First-principles data

r²SCAN gives Na5Mg3Mn2Se10 (space group C2/m) a maximum magnetic moment on an individual atom of 3.37 μ_B, a magnetization of 0.15 T, an absolute DOS spin polarization at EF of 9 % and an energy by which FM order is favored over the best competing order of 8 meV per magnetic atom. r²SCAN gives EuPtZn2Ge (space group I4mm) a maximum magnetic moment on an individual atom of 6.74 μ_B, a magnetization of 0.00 T, an absolute DOS spin polarization at EF of 0.0 % and an energy by which FM order is favored over the best competing order of -5 meV per magnetic atom. r²SCAN+rVV10 gives BaSc2S4 (space group Cmcm) a calculated band gap of 1.1 eV. r²SCAN predicts that ScAuGe (space group P-62m) has an E_f of -0.8 eV atom⁻¹.